DFT results

| Formula | Symmetry | Case | Theory | Remark | Ionization potential (IP) [eV] |
|---|---|---|---|---|---|
| rhombohedral BiSbSeTe2 | R3m, #160 | sheet, 1 layer | HSE06@PBE | doubtful | 5.3 |
| hexagonal boron nitride | P-6m2, #187 | sheet, 1 layer | PBE0@PBE | - | 7.0 |